Calculated properties

[HSE06 on r2SCAN geometries] cubic BN (F-43m) with Zn at 3.12% of the B positions and a dopant density of 2.7 × 10²¹ /cm³, periodic dopants in charge state q = 0, undoped lattice parameters from r2SCAN, w/o SOC (remark: not checked against measurements; unreliable, as the coarse k-mesh may polarize the carriers falsely; its carriers are neither clearly free nor bound): spin splitting of the conduction band edge (minority minus majority) = 0.010 eV